With GGA-PBEsol, we obtain for the Mo-Co compound MoCo2 (Immm) (+2% biaxial strain parallel to (001)) a magnetization M of 0.39 μB per atom. Calculations on the Mn-Fe-Ni compound MnFe2Ni (P4/mmm) (P = 2.5 GPa) with AM05 (remark: doubtful: it relaxed to a cell whose proportions differ from the given one's by over 8%) yield a magnetization M of 0.66 μB per atom. Calculations on MoFe2ScN (P4/mmm) (on the lattice of MoFe2GaN) with mBEEF yield a magnetization M of 0.81 μB per atom. Calculations on the barium nickel oxide BaNi3O4 (Cmmm) with HSE06 yield a magnetization M of 0.25 μB per atom. With r²SCAN, we obtain for Sc4TiNbIn6 (I4/mmm) (remark: doubtful: two programs disagree under PBEsol) a magnetization M of 0.19 μB per atom. With GGA-PBEsol, we obtain for the strontium lanthanum iron oxide Sr2LaFeO6 (Fm-3m) (keeping the Ba2LaFeO6 lattice) a magnetization M of 0.30 μB per atom. Calculations on the Fe-Pt-Ni compound FePtNi2 (F222) with r²SCAN yield a magnetization M of 1.26 μB per atom. With r²SCAN, we obtain for the cobalt silicide Co3Si2 (R-3m) a magnetization M of 0.33 μB per atom. Calculations on the yttrium titanium niobium germanide Y2TiNbGe2 (P-4m2) with r²SCAN (remark: doubtful: two programs disagree under PBEsol) yield a magnetization M of 0.13 μB per atom. With PBEsol+SOC, we obtain for the V-Mn-Ir-Ni compound VMnIrNi (Pmmm) (+1% uniaxial deformation along [100]) (remark: doubtful) a magnetization M of 0.46 μB per atom. With r²SCAN, we obtain for Er2AsO2 (I4/mmm) a magnetization M of 1.19 μB per atom. Calculations on TiAs (P-6m2) (-3% biaxial strain in the (0001) plane, other dimensions held) with HSE06 yield a magnetization M of 0.45 μB per atom. Calculations on the nickel indium germanide Ni3In2Ge (P6/mmm) (keeping the Ni3In2Sn lattice) with HSE06 yield a magnetization M of 0.12 μB per atom. Calculations on the vanadium iron antimonide VFeSb (P63/mmc) (+1.5% uniaxial deformation along [1-100]) with MS-PBEl (remark: doubtful) yield a magnetization M of 0.51 μB per atom. Calculations on the nickel molybdenum selenide NiMo3Se8 (R-3) with v2-sregTM (remark: doubtful) yield a magnetization M of 0.33 μB per atom. With r²SCAN, we obtain for LaMn2Ge2N (Cmmm) (+2% biaxial strain in (001), no Poisson relaxation) a magnetization M of 0.00 μB per atom.